ScB3O6 in C2 was studied in r2SCAN, where its electron effective mass equals 2.80 mₑ. Within r2SCAN, BaCa2(AsO4)2 in R-3 is found to have an electron effective mass of 0.47 mₑ. Within r2SCAN+U, Sr8Fe2Ru2O13 in C2/m is found to have an electron effective mass of 9.40 mₑ. Within r2SCAN+rVV10, La2Te5O13 in P-1 is found to have an electron effective mass of 2.10 mₑ.